Computed values

r2SCAN+rVV10 gives CsLaMnSe3 (space group Cmcm) a formation energy of -1.72 eV atom⁻¹.
DFT (PBE) gives Cl5CsPbTl2 (space group Cc) (non-spin-polarized) a formation energy of -1.30 eV atom⁻¹.
HSE06 hybrid DFT gives K2GeF6 (space group P63mc) a computed electronic band gap of 8.79 eV.
r2SCAN+rVV10 gives Sr2MnRuO6 (space group I4/m) a formation energy of -2.40 eV atom⁻¹.
r2SCAN+U+rVV10 predicts that CoI6Pt (space group C2) has a maximum atomic magnetic moment μ_max of 2.60 μ_B, a spontaneous magnetization of 0.00 T and a magnetic energy difference ΔE = E_other − E_FM (lowest-energy other order) of -2.3 meV per magnetic atom.
r2SCAN meta-GGA predicts that ordered FeGe0.5Si0.5 (space group P21) has a ρ of 7.43 g/cm^3, a ΔE vs. competing phases of 118 meV/atom, an energy of cohesion of 4.52 eV atom⁻¹ and an electronic DOS g(E_F) of 0.38 per eV per atom.
r2SCAN meta-GGA predicts that PaO (space group Fm-3m) has a total magnetic moment per atom of 0.26 μB per atom.
r2SCAN+rVV10 predicts that Rb3Au3Bi2 (space group R-3m) has a total magnetic moment per atom of 0.00 μB per atom.